compound; symmetry; theory; result; observed
MnSe; Cc; HSE06 hybrid DFT; computed bandgap energy 2.7 eV; MnSe (NaCl type, Fm-3m): band gap 2.5 eV
VMo2B2; P4/mbm; r2SCAN meta-GGA; computed bandgap energy 0.0 eV; -
LaPt2Tl; Pmma; r2SCAN meta-GGA; net magnetic moment μ 0.0 Bohr magnetons per atom; -
LiScS2; Pm; r2SCAN meta-GGA; volume 18 A^3/atom; -